Computed values

[r2SCAN meta-GGA] La2Ir5Ge3 (lanthanum iridium germanide) (Ibam, no. 72): volume = 19 A^3/atom
[r2SCAN meta-GGA] intermetallic BaCu4Al8 (I4/mmm, no. 139): volume = 16 A^3/atom
[r2SCAN meta-GGA] intermetallic Y4Ni4Ga (C2/m, no. 12): volume = 19 A^3/atom
[r2SCAN+U] Ra2NiPoO6 (R-3m, no. 166): volume = 15 A^3/atom